In the lab, SnO (P4/nmm) shows a bulk modulus of 35 GPa.
Q: What does r2SCAN give for stannous oxide (#19)?
A: The gap slope with pressure is -267 meV/GPa, the computed gap slope with log volume is 6.53 eV, the computed least direct gap slope with log volume is 6.53 eV and the hydrostatic bulk modulus is 24.5 GPa.

Q: What does r2SCAN give for Ba2SrV2O8 (#160)?
A: The elastic constant (C11) is 114 GPa, the elastic constant (C12) is 57.1 GPa, the elastic constant (C13) is 58.6 GPa, the elastic constant (C33) is 177 GPa, the elastic constant (C44) is 28.4 GPa and the elastic constant (C14) is -1.9 GPa.

Q: What does HSE06 give for C10H12N4O5 (#2)?
A: The computed band gap is 5.60 eV.

Q: What does r2SCAN give for LaPd2Al2 (P4/nmm)?
A: The states at the Fermi level per eV per atom of its element (La 5d) is 1.06, the states at the Fermi level per eV per atom of its element (La 4f) is 0.090, the states at the Fermi level per eV per atom of its element (Pd 4d) is 0.23 and the states at the Fermi level per eV per atom of its element (Al 3p) is 0.78.

Task: estimate the r2SCAN result for La2Fe2In (#71).
Answer: elastic constant (C44) 18.3 GPa, elastic constant (C55) 27.8 GPa and elastic constant (C66) 39.0 GPa

Q: What does r2SCAN give for Hf4GaSi (#124)?
A: The interband ε2 (3 eV) is 14 and the interband ε2 (5 eV) is 7.6.

Task: estimate the r2SCAN+rVV10 result for C8H10F3N3O3 (P-1).
Answer: elastic constant (C45) -1.7 GPa, elastic constant (C46) 0.0 GPa and elastic constant (C56) -1.4 GPa

Q: What does r2SCAN shifted to the HSE06 gap give for HoAlTeO6 (#163)?
A: The refractive index at long wavelengths is 1.83, the electronic permittivity is 3.34, the refractive index at 589 nm is 1.85, the birefringence at long wavelengths is 0.035, the birefringence at 589 nm is 0.037 and the Abbe number is 54.